## NiMnCo$_2$Fe$_6$ (I4mm, no. 107), 71% unlike-species pairs, I4mm ordering
PBEsol results
volume: 11 Å³/atom

## Hg$_2$SnPb$_2$Se$_5$ (I4mm, no. 107)
r2SCAN results
theoretical band gap: 0.0 eV

## CuLi$_3$Ir$_8$Ge$_4$ (I4/mmm, no. 139)
PET-OMAD-S (machine-learned potential) results
energy of formation: -0.2 eV/atom

## In$_2$MgP$_2$ (P6$_3$/mmc, no. 194)
r2SCAN+rVV10 results
density of states within about 0.2 eV of the Fermi level: 0.036 states/eV per atom